When the reaction Ni* + 2 Cl* + 2 NH3(g) → Ni vacancy + Ni(NH2)2(g) + 2 HCl(g) at a top Ni atom (originally bonded to 5 Cl) on NiCl₂(10-14) facet (1.44 nm² slab cell) is calculated with ωB97M-V//r²SCAN+rVV10 (remark: r2SCAN+rVV10 missed its lab check on which materials etch; another spin state is close in energy), the overall reaction energy per atom removed is 5.59 eV.